Computed values

Ru2CoAl3 [Fmmm] was studied in SCAN+rVV10 (remark: doubtful), where its average DOS within approximately ±0.4 eV of the Fermi level equals 0.549 states/eV per atom.

Within r²SCAN-L, Zr4Cu6AlGa [Fmm2] is found to have an average DOS within approximately ±0.4 eV of the Fermi level of 0.641 states/eV per atom.

Within PBEsol+D3(BJ), SrAu4Zn6 [P-6m2] is found to have an average DOS within approximately ±0.4 eV of the Fermi level of 0.367 states/eV per atom.

An As-on-Ni substitution (As_Ni) in beta1-Ni3Si (1 in every 24 substituted) was studied in HSE06, where its average DOS within approximately ±0.4 eV of the Fermi level equals 0.363 states/eV per atom.

La2Pd4ZnAl3 [C222] was studied in r²SCAN, where its average DOS within approximately ±0.4 eV of the Fermi level equals 0.641 states/eV per atom.

Mn4N [Pm-3m] was studied in rev-vdW-DF2 (remark: doubtful), where its average DOS within approximately ±0.4 eV of the Fermi level equals 0.969 states/eV per atom, its spin polarization near the Fermi level equals 43.20 % and its maximum site-projected spin moment equals 2.947 μB. In the lab, Mn4N (Pm-3m) shows an ordered moment of 3.7 μB (for Mn, 300 K, corner Mn site, neutron diffraction).

Zr8NO3 [C2/m] was studied in r²SCAN-L, where its average DOS within approximately ±0.4 eV of the Fermi level equals 0.468 states/eV per atom.

S substituting for Te (next to 4 Ba and 2 La) in BaLaTe2 [P4/mmm] (1 in 16) was studied in GGA-PBEsol, where its average DOS within approximately ±0.4 eV of the Fermi level equals 0.534 states/eV per atom.

Zr substituting for La (20-fold site) in LaPt2Ni [C2/m] (1 in 9) was studied in SOGGA, where its average DOS within approximately ±0.4 eV of the Fermi level equals 0.773 states/eV per atom, its net spin magnetisation per cell equals 0.019 μB and its maximum site-projected spin moment equals 0.002 μB.

Within GGA-PBEsol, a neutral Y vacancy (14-fold site) in Y5AgCu2 [I4/mcm] (32-atom cell) is found to have an average DOS within approximately ±0.4 eV of the Fermi level of 1.189 states/eV per atom.

A neutral Ag vacancy in NiAgS4 [P2/c] (24-atom cell) was studied in GGA-PBEsol, where its average DOS within approximately ±0.4 eV of the Fermi level equals 0.575 states/eV per atom.

Within r²SCAN, an Al-on-Fe substitution (Al_Fe) (site 3 of 3) in Fe3Co5Pd2 [P3m1] (11.1% Al substitution) (remark: doubtful: the cells may differ in a second way, such as a distortion that only some of them made, so their differences needn't come from the stated change) is found to have an average DOS within approximately ±0.4 eV of the Fermi level of 0.861 states/eV per atom, a spin polarization near the Fermi level of -66.04 %, a net spin magnetisation per cell of 51.9 μB and a maximum site-projected spin moment of 3.035 μB.

Within HSE06, ZrMn4In [F-43m] is found to have an average DOS within approximately ±0.4 eV of the Fermi level of 0.403 states/eV per atom, a spin polarization near the Fermi level of -32.99 % and a maximum site-projected spin moment of 4.167 μB.

Within r²SCAN+rVV10, Co4NiCu [P-6] is found to have an average DOS within approximately ±0.4 eV of the Fermi level of 0.793 states/eV per atom, a spin polarization near the Fermi level of -64.81 % and a maximum site-projected spin moment of 1.972 μB.

Within GGA-PBEsol, Ba2Mg4Sn3Bi [P-4m2] is found to have an average DOS within approximately ±0.4 eV of the Fermi level of 0.197 states/eV per atom.

Within HSE06, a Cd-on-Zn substitution (Cd_Zn) in Y2ZnAl [Amm2] (1 in every 6 substituted) is found to have an average DOS within approximately ±0.4 eV of the Fermi level of 0.691 states/eV per atom.

A neutral interstitial B atom (B_i) in YNiGe [Pnma] (supercell of 24 atoms) was studied in GGA-PBEsol, where its average DOS within approximately ±0.4 eV of the Fermi level equals 0.510 states/eV per atom.

Within LDA, an Y-on-La substitution (Y_La) in LaZnAl [P4/nmm] (12.5% Y substitution) is found to have an average DOS within approximately ±0.4 eV of the Fermi level of 0.815 states/eV per atom.

Within optB86b-vdW, a W-on-Cr substitution (W_Cr) in CrPt2Ni [P4/mmm] (25% W substitution) is found to have an average DOS within approximately ±0.4 eV of the Fermi level of 1.036 states/eV per atom, a spin polarization near the Fermi level of 51.85 %, a net spin magnetisation per cell of 9.277 μB and a maximum site-projected spin moment of 2.929 μB.

A neutral Ga monovacancy (V_Ga) (site 1 of 3) in GaAlAsSb [Pmm2] (supercell of 24 atoms) was studied in GGA-PBEsol, where its average DOS within approximately ±0.4 eV of the Fermi level equals 0.429 states/eV per atom.

Within LDA, As substituting for Ti (next to 10 Pd and 4 Ti) in Ti3Pd5 [P4/mmm] (8.33% As) is found to have an average DOS within approximately ±0.4 eV of the Fermi level of 0.865 states/eV per atom.

Within r²SCAN+rVV10, a neutral Ta monovacancy (V_Ta) in TaMoIr2Co4 [Amm2] (supercell of 32 atoms) is found to have an average DOS within approximately ±0.4 eV of the Fermi level of 0.726 states/eV per atom, a spin polarization near the Fermi level of -34.70 %, a net spin magnetisation per cell of 17.55 μB and a maximum site-projected spin moment of 1.672 μB.

Within GGA-PBEsol, La2Y6AgAu3 [I4mm] is found to have an average DOS within approximately ±0.4 eV of the Fermi level of 1.040 states/eV per atom, a Hill-averaged shear modulus G_H of 27.65 GPa, a modulus of elasticity (Hill average) of 70.78 GPa, an excess enthalpy over a mechanical mixture of P4/mmm LaY3Ag2 and P4/mmm LaY3Au2 of -1.862 meV per atom, a Hill-averaged Poisson ratio of 0.280 and a longitudinal acoustic velocity (polycrystalline average) of 3.354 km/s.

Within SG4, Hf7TiC8 [R-3m] is found to have an average DOS within approximately ±0.4 eV of the Fermi level of 0.154 states/eV per atom.